Simulation summary

Task: estimate the r2SCAN meta-GGA result for AgPt5Ca6 (Cmmm).
Answer: unit-cell edge length a 4.924 angstrom, unit-cell parameter b 14.81 angstrom, length of lattice vector c 7.040 angstrom, D_calc 8.566 g/cm³, average distance from each atom to its closest neighbor 2.983 angstrom and smallest interatomic separation 2.966 angstrom

Task: estimate the r²SCAN+D3(BJ)-ATM result for the (100) surface of Sc2ZrO (Cmmm) (4.8 Å film).
Answer: electronic DOS in a window of about ±0.2 eV centered on the Fermi energy 1.121 states/eV per atom